First-principles data

## Fe2Ni (space group I4/mmm)
BLYP results
density of electronic states g(E) within roughly 0.2 eV on either side of the Fermi level: 0.747 states/eV per atom
mean magnitude of the group velocity on the Fermi surface: 3.764 10⁵ m/s
spin polarisation near the Fermi level: -29.49 %
largest on-site spin moment: 2.481 Bohr magnetons

## MnPtNi₂ (space group Pmmm)
WC results
remark: not the ground state
density of electronic states g(E) within roughly 0.2 eV on either side of the Fermi level: 1.422 states/eV per atom
mean magnitude of the group velocity on the Fermi surface: 2.144 10⁵ m/s
spin polarisation near the Fermi level: 19.65 %
largest on-site spin moment: 3.097 Bohr magnetons

## HfWS₂Se₂, 2D sheet
WC results
density of electronic states g(E) within roughly 0.2 eV on either side of the Fermi level: 0.522 states/eV per atom

## LaAu₃SiAl (space group P2/m)
optB88-vdW results
density of electronic states g(E) within roughly 0.2 eV on either side of the Fermi level: 0.393 states/eV per atom

## ordered Sn₀.₂₅Si₀.₇₅ (space group P3m1), on the lattice of GeSi3
AM05 results
density of electronic states g(E) within roughly 0.2 eV on either side of the Fermi level: 0.114 states/eV per atom

## HfScAuGa (space group F-43m)
r²SCAN results
density of electronic states g(E) within roughly 0.2 eV on either side of the Fermi level: 1.165 states/eV per atom
mean magnitude of the group velocity on the Fermi surface: 2.334 10⁵ m/s

## alpha-Cr, at 3 GPa
r²SCAN results
density of electronic states g(E) within roughly 0.2 eV on either side of the Fermi level: 0.604 states/eV per atom
mean magnitude of the group velocity on the Fermi surface: 5.738 10⁵ m/s
ħω_p (directional average): 7.332 eV
directionally averaged resistivity–mean free path product: 5.957 10⁻¹⁶ Ω m²

## Mg4CuSe5 (space group I4/mmm)
RPBE results
density of electronic states g(E) within roughly 0.2 eV on either side of the Fermi level: 0.316 states/eV per atom